Simulation summary

Calculations on rhombohedral CsKO$_{8}$Cl$_{2}$ (R$\bar{3}$m, No. 166) with HSE06 yield a Hill shear modulus of 5.30 GPa, a Young's modulus E in the Hill approximation of 14.33 GPa, an elastic constant C$_{11}$ of 23.42 GPa, an elastic constant C$_{12}$ of 11.76 GPa, an elastic constant C$_{13}$ of 14.57 GPa and an elastic constant C$_{33}$ of 18.10 GPa.
Calculations on monoclinic Ag$_{2}$Ga$_{4}$As$_{2}$Se$_{3}$S (C2, No. 5) with PET-OMat-S (machine-learned potential) yield a Hill shear modulus of 23.20 GPa, a Young's modulus E in the Hill approximation of 60.82 GPa, a maximum zone-centre phonon frequency ω$_{max}$ of the modelled cell of 289.0 cm-1, a mixing enthalpy with respect to I$\bar{4}$m2 AgGa$_{2}$AsSe$_{2}$ and I$\bar{4}$m2 AgGa$_{2}$AsS$_{2}$ of -0.033 meV/atom, a VRH Poisson's ratio of 0.311 and a v$_{L}$ (polycrystal) of 4.054 km s⁻¹.
Calculations on Ba2Cu3AgO4 (C2/m) with SevenNet-0 (machine-learned potential) yield a Hill shear modulus of 21.90 GPa, a Young's modulus E in the Hill approximation of 58.78 GPa, a maximum zone-centre phonon frequency ω$_{max}$ of the modelled cell of 571.1 cm-1, a mixing enthalpy with respect to I41/amd BaAg$_{2}$O$_{2}$ and I41/amd BaCu$_{2}$O$_{2}$ of 4.163 meV/atom, a VRH Poisson's ratio of 0.342 and a v$_{L}$ (polycrystal) of 3.908 km s⁻¹.
Calculations on monoclinic Ca$_{2}$Sn$_{2}$TeSeO$_{12}$ (C2, No. 5) with MACE-MPA-0 (machine-learned potential) yield a Hill shear modulus of 47.33 GPa, a Young's modulus E in the Hill approximation of 122.2 GPa, a maximum zone-centre phonon frequency ω$_{max}$ of the modelled cell of 656.1 cm-1, a mixing enthalpy with respect to P312 CaSnTeO$_{6}$ and P312 CaSnSeO$_{6}$ of 1.101 meV/atom, a VRH Poisson's ratio of 0.291 and a v$_{L}$ (polycrystal) of 5.752 km s⁻¹.
Calculations on francium sodium aluminum chloride (Fr2NaAlCl6) (Fm-3m) with GGA-PBEsol yield a Hill shear modulus of 12.98 GPa, a Young's modulus E in the Hill approximation of 32.72 GPa, an elastic constant C$_{11}$ of 39.69 GPa, an elastic constant C$_{12}$ of 14.34 GPa and an elastic constant C$_{44}$ of 13.18 GPa.
With PET-MAD-S 1.6 (machine-learned potential), we obtain for monoclinic Hf$_{2}$ZnSi (P2$_{1}$/m, No. 11) a Hill shear modulus of 71.57 GPa, a Young's modulus E in the Hill approximation of 180.4 GPa, a VRH Poisson's ratio of 0.260, a v$_{L}$ (polycrystal) of 4.560 km s⁻¹, an aggregate shear-wave velocity V$_{S}$ of 2.595 km s⁻¹ and a Debye temperature (elastic) of 330.2 K.
With PET-OMat-S (machine-learned potential), we obtain for tetragonal ScFeAl$_{2}$ (P4/mmm, No. 123) (remark: doubtful: it relaxed to a cell whose proportions differ from the given one's by over 8%) a Hill shear modulus of 67.84 GPa, a Young's modulus E in the Hill approximation of 166.7 GPa, an elastic constant C$_{11}$ of 166.0 GPa, an elastic constant C$_{12}$ of 75.96 GPa, an elastic constant C$_{13}$ of 69.97 GPa and an elastic constant C$_{33}$ of 158.4 GPa.
Calculations on cubic TiMn$_{2}$Sb (Fm$\bar{3}$m, No. 225) with PET-OMat-S (machine-learned potential) yield a Hill shear modulus of 87.22 GPa, a Young's modulus E in the Hill approximation of 224.8 GPa, an elastic constant C$_{11}$ of 262.5 GPa, an elastic constant C$_{12}$ of 135.2 GPa, an elastic constant C$_{44}$ of 107.7 GPa and a VRH Poisson's ratio of 0.289.
Calculations on orthorhombic VNb$_{2}$TaO$_{8}$ (Imm2, No. 44) with MACE-MPA-0 (machine-learned potential) (remark: not the ground state) yield a Hill shear modulus of 66.99 GPa, a Young's modulus E in the Hill approximation of 178.9 GPa, a VRH Poisson's ratio of 0.336, a v$_{L}$ (polycrystal) of 6.590 km s⁻¹, an aggregate shear-wave velocity V$_{S}$ of 3.279 km s⁻¹ and a Debye temperature (elastic) of 476.9 K.
With PET-OMat-S (machine-learned potential), we obtain for rhombohedral Ir$_{4}$Sb$_{3}$AsS$_{4}$ (R3, No. 146) a Hill shear modulus of 89.72 GPa, a Young's modulus E in the Hill approximation of 221.5 GPa, a maximum zone-centre phonon frequency ω$_{max}$ of the modelled cell of 364.3 cm-1, a mixing enthalpy with respect to P213 IrSbS and P213 IrAsS of 19.45 meV/atom, a VRH Poisson's ratio of 0.234 and a v$_{L}$ (polycrystal) of 5.071 km s⁻¹.
With MACE-MPA-0+D3(BJ) (machine-learned potential), we obtain for trigonal Cd$_{3}$ZnS$_{2}$Te$_{2}$ (P3m1, No. 156) a Hill shear modulus of 13.15 GPa, a Young's modulus E in the Hill approximation of 36.11 GPa, an elastic constant C$_{11}$ of 63.96 GPa, an elastic constant C$_{12}$ of 38.92 GPa, an elastic constant C$_{13}$ of 33.99 GPa and an elastic constant C$_{33}$ of 84.49 GPa.
Calculations on FeCo2Al8 (Immm) with EAM (force field) (remark: not the ground state; doubtful: it relaxed to a cell whose proportions differ from the given one's by over 8%) yield a Hill shear modulus of 29.34 GPa, a Young's modulus E in the Hill approximation of 79.28 GPa, a VRH Poisson's ratio of 0.351, a v$_{L}$ (polycrystal) of 5.848 km s⁻¹, an aggregate shear-wave velocity V$_{S}$ of 2.803 km s⁻¹ and a Debye temperature (elastic) of 374.4 K.
Calculations on monoclinic YClBr$_{2}$ (C2/m, No. 12) with PET-MAD-S 1.6+D3(BJ) (machine-learned potential) yield a Hill shear modulus of 5.91 GPa, a Young's modulus E in the Hill approximation of 14.89 GPa and a VRH Poisson's ratio of 0.259.
Calculations on Ca2SnTe3 (Immm) with MACE-MPA-0 (machine-learned potential) yield a Hill shear modulus of 22.74 GPa, a Young's modulus E in the Hill approximation of 56.71 GPa, a VRH Poisson's ratio of 0.247, a v$_{L}$ (polycrystal) of 3.733 km s⁻¹, an aggregate shear-wave velocity V$_{S}$ of 2.165 km s⁻¹ and a Debye temperature (elastic) of 222.6 K.
With SevenNet-0 (machine-learned potential), we obtain for orthorhombic AgPS (Pnma, No. 62) a Hill shear modulus of 7.85 GPa, a Young's modulus E in the Hill approximation of 21.93 GPa, a VRH Poisson's ratio of 0.397, a v$_{L}$ (polycrystal) of 3.263 km s⁻¹, an aggregate shear-wave velocity V$_{S}$ of 1.347 km s⁻¹ and a Debye temperature (elastic) of 162.3 K.
With PET-OMat-S (machine-learned potential), we obtain for tetragonal MgLa$_{12}$In$_{3}$ (P4/mmm, No. 123) a Hill shear modulus of 16.08 GPa, a Young's modulus E in the Hill approximation of 41.67 GPa, an elastic constant C$_{11}$ of 48.41 GPa, an elastic constant C$_{12}$ of 27.09 GPa, an elastic constant C$_{13}$ of 27.23 GPa and an elastic constant C$_{33}$ of 46.15 GPa.